DFT results

| compound | space group | system | theory | remark | result |
|---|---|---|---|---|---|
| tetragonal CdPb4S3Se2 | I4mm, #107 | - | GGA-PBEsol | - | Voigt–Reuss–Hill shear modulus 26.88 GPa; isotropic Young's modulus in the Voigt–Reuss–Hill (VRH) scheme 69.64 GPa; elastic stiffness constant C11 93.54 GPa; elastic stiffness constant C12 56.02 GPa; elastic stiffness constant C13 19.61 GPa; elastic stiffness constant C33 132.9 GPa |
| orthorhombic Ag3CuLiZn4 | Imm2, #44 | - | r²SCAN | - | formation energy per atom -0.1 eV/atom |
| trigonal HfPt3Se5Te3 | P3m1, #156 | substitutional As on the Te site (site 2 of 3), site fraction 1/9 | r²SCAN+rVV10 | - | substitutional energy 0.6 eV |
| orthorhombic Fr2Ni3Te4(110) surface | Fmmm, #69 | 8.6 Å thick film | BEEF-vdW | doubtful: it includes the strain energy of another functional's geometry | surface energy σ 0.5 J/m^2 |
| rhombohedral BaNiO8Se2 | R-3, #148 | neutral vacant O site (3-fold site), 36 atoms per supercell | r²SCAN+rVV10 | - | net magnetic moment of the simulation cell (spin only) 6 Bohr magnetons; maximum site-projected spin moment 1.701 Bohr magnetons |
| hexagonal Mg14MnY | P-6m2, #187 | - | optB88-vdW | - | electronic density of states near the Fermi level (within about 0.4 eV) 0.575 states/eV per atom; spin polarization ratio near the Fermi energy -18.92 %; maximum site-projected spin moment 3.711 Bohr magnetons |
| B1 yttrium monosulfide | - | substitutional Se on the S site, Se doping level: 6.25% | HLE17 | - | electronic density of states near the Fermi level (within about 0.4 eV) 0.498 states/eV per atom |
| monoclinic GePtZr2 | P2_1/m, #11 | - | HSE06 | - | theoretical energy band gap 0.0 eV |
| rhombohedral AgCuZn2(11-20) surface | R-3m, #166 | 8.2 Å thick film | vdW-DF-C09 | - | WF 3.9 eV |
| orthorhombic MoNbS8W2 | Pmm2, #25 | neutral vacant S site (site 3 of 4), 24 atoms per supercell | rSCAN | - | electronic density of states near the Fermi level (within about 0.4 eV) 0.170 states/eV per atom |
| trigonal Nb2Pt3S8Se2 | P-3m1, #164 | substitutional As on the Se site, site fraction 1/6 | HSE06+D3(BJ) | - | electronic density of states near the Fermi level (within about 0.4 eV) 0.285 states/eV per atom |
| Au2Cu | Pnma | (010) surface, 4.0 Å film | r²SCAN | doubtful: it includes the strain energy of another functional's geometry | surface energy σ 1.2 J/m^2 |
| tetragonal Co5Nb4Sb5 | I-4, #82 | neutral antisite Sb on the Co sublattice (7-fold site), 28 atoms per supercell | HSE06 | doubtful: a hybrid seldom loses a moment, so this one has probably kept a false state from its start | theoretical largest eigenvalue gap in the neighborhood of the Fermi level 0.381 eV; theoretical ε(lowest unoccupied) − ε(highest occupied) 0.000 eV; net magnetic moment of the simulation cell (spin only) 0.000 Bohr magnetons; maximum site-projected spin moment 0.029 Bohr magnetons |
| orthorhombic AlMoO8Sr4 | Cmmm, #65 | - | r²SCAN | - | electronic density of states near the Fermi level (within about 0.4 eV) 0.170 states/eV per atom; spin polarization ratio near the Fermi energy 94.95 % |
| trigonal Li2N2U(11-20) surface | P-3m1, #164 | 5.2 Å thick film | GGA-PBEsol | - | net magnetic moment μ 0.1 μB/atom |
| orthorhombic S3Sr2Zn | Pnma, #62 | substitutional As on the S site (site 2 of 3), site fraction 1/24 | r²SCAN | - | net magnetic moment of the simulation cell (spin only) 1 Bohr magnetons; maximum site-projected spin moment 0.376 Bohr magnetons |
| InAl4As3Sb2 | Cm | neutral In-on-As antisite (site 2 of 3), 30-atom cell | sX-LDA | - | maximum site-projected spin moment 0.333 Bohr magnetons |
| Nb3WMo8 | Immm | (001) surface, 14.2 Å film | HSE06 | - | WF 4.1 eV |
| orthorhombic B4Nb2Sc(010) surface | Immm, #71 | 6.7 Å thick film | GGA-PBEsol | - | surface energy σ 4.0 J/m^2 |
| WB2 | R-3m | - | r²SCAN | - | lattice parameter along the a axis 2.928 Å; lattice constant c 11.56 Å |
| SnPtO4 | C2/m | sheet, 3 layers | LDA | - | conduction band minimum below the vacuum level 5.7 eV |
| MgYRh | Pnma | - | TM | - | electronic density of states near the Fermi level (within about 0.4 eV) 0.535 states/eV per atom |
| tetragonal Ni8Sb(100) surface | I4/mmm, #139 | 11.3 Å thick film | r²SCAN | doubtful | WF 4.3 eV |
| rhombohedral Ga4HgP4Se(11-20) surface | R3m, #160 | 3.9 Å thick film | HISS+SOC | - | theoretical smallest direct gap 2.616 eV |